| Compound | Case | Functional | Remark | Result |
|---|---|---|---|---|
| gaseous GeMe2(dmp) | name: (3-dimethylaminopropyl)dimethylgermanium | ωB97M-V//ωB97X-D3(BJ) | not checked against measurements | adiabatic electron affinity 1.27 eV |
| gaseous RhCp(NCMe) | name: (acetonitrile)(cyclopentadienyl)rhodium | B2GP-PLYP-D3(BJ)//ωB97X-D3(BJ) | not checked against measurements; the ion may have a lower form | adiabatic electron affinity 0.97 eV |
| gaseous Y(NH2)(OEt) | name: amido(ethoxo)yttrium | ωB97M-V//ωB97X-D3(BJ) | not checked against measurements | adiabatic electron affinity 0.78 eV |
| gaseous Zr(NH2)3(NMe2) | name: triamido(dimethylamido)zirconium | CCSD(T)//ωB97X-D3(BJ) | not checked against measurements; more diffuse functions might bind the anion more; the ion is at best metastable | adiabatic electron affinity -0.48 eV; VDE of the anion 0.17 eV |